DFT results

| Formula | Symmetry | Case | Functional | Surface energy [J/m²] |
|---|---|---|---|---|
| hexagonal Mn₂Ni₃Ga (10-13) | P6₃/mmc, No. 194 | - | r2SCAN | 1.91 |
| Ge2Ta2O9 | C2/c | (31-1) surface | r2SCAN | 0.98 |